Computed values

r2SCAN run on amorphous InGaZnO4 (cooled at 270 K/ps), Ga atom (neighbours O at 1.84, 1.87 and 1.87 Å; nearest metal Zn at 3.16 Å; 1.81 Å from the defect) with the most spin in its sphere at an O vacancy (charge +1; the missing O was bonded to 1 In, 1 Ga and 2 Zn; nearest metals Ga at 1.8 Å, In at 2.1 Å, Zn at 2.3 Å, Zn at 2.5 Å and In at 3.6 Å) (remark: a learned potential made the glass; this form is never the stable one in HSE06) finished: integrated s spin density within the atom's PAW sphere = 0.074 electrons, p-electron spin moment of the atom within its PAW sphere = 0.078 electrons, atomic d spin population ρd within the PAW radius = 0.011 electrons